## Bi4(P2Se6)3 [P-1, triclinic], Cl substitutional on Se, 2i site at (0.17, 0.78, 0.3), under the growth conditions most favorable for the defect
r²SCAN+rVV10 with HSE06 band edges results
formation energy in the +1 charge state with the Fermi level at the valence band maximum: -0.54 eV
formation energy in the -1 charge state with the Fermi level at the valence band maximum: 2.35 eV

## hexagonal La2O3, defect pair of interstitial H and a Si substitutional on La
DFT (r2SCAN) results
metastable (2+/+) charge transition level above the VBM: 3.83 eV
metastable (+/0) charge transition level above the VBM: 1.70 eV